Calculated properties

1. BaCuBi [P6_3/mmc], P = 1 GPa: SCAN near-Fermi-level density of states (DOS, window half-width ≈ 0.2 eV) 0.092 states/eV per atom
2. Pt2NiCd [C2/m], +1% (010) biaxial strain: DFT-PBE near-Fermi-level density of states (DOS, window half-width ≈ 0.2 eV) 1.090 states/eV per atom, mean Fermi velocity ⟨v_F⟩ 3.032 10⁵ m/s, strain energy per atom 2.764 meV per atom, mean in-plane stress σ_∥ (positive = tensile) 2.843 GPa
3. Ti2NBr [P-6m2], +1% (0001) biaxial strain: DFT-r2SCAN near-Fermi-level density of states (DOS, window half-width ≈ 0.2 eV) 0.475 states/eV per atom, mean Fermi velocity ⟨v_F⟩ 3.091 10⁵ m/s
4. Pd [Fm-3m]: WC near-Fermi-level density of states (DOS, window half-width ≈ 0.2 eV) 2.137 states/eV per atom, mean Fermi velocity ⟨v_F⟩ 2.942 10⁵ m/s
5. In2GaAs2Sb [P3m1], shear strain of +5.4% between the [1-100] and [0001] directions: DFT-r2SCAN near-Fermi-level density of states (DOS, window half-width ≈ 0.2 eV) 0.042 states/eV per atom
6. beta-V2N [P-31m], +0.5% uniaxial strain along [11-20]: revPBE near-Fermi-level density of states (DOS, window half-width ≈ 0.2 eV) 0.547 states/eV per atom
7. Nb6PtAu [Pm-3], -0.8% (001) biaxial strain: DFT-PBEsol near-Fermi-level density of states (DOS, window half-width ≈ 0.2 eV) 1.175 states/eV per atom
8. BiInSTe2 [R3m]: DFT (LDA) near-Fermi-level density of states (DOS, window half-width ≈ 0.2 eV) 0.239 states/eV per atom
9. CoNiGe2Si2 [R-3m]: DFT-r2SCAN near-Fermi-level density of states (DOS, window half-width ≈ 0.2 eV) 0.180 states/eV per atom
10. ordered Ge0.2Si0.8C [R3m], P = 5 GPa: DFT (LDA) near-Fermi-level density of states (DOS, window half-width ≈ 0.2 eV) 0.177 states/eV per atom
11. Sr2ZrNbO6 [P4/mmm], P = 4 GPa: DFT-PBE near-Fermi-level density of states (DOS, window half-width ≈ 0.2 eV) 0.221 states/eV per atom
12. TiMo [R-3m], P = 1.5 GPa: DFT-r2SCAN near-Fermi-level density of states (DOS, window half-width ≈ 0.2 eV) 1.130 states/eV per atom, mean Fermi velocity ⟨v_F⟩ 4.318 10⁵ m/s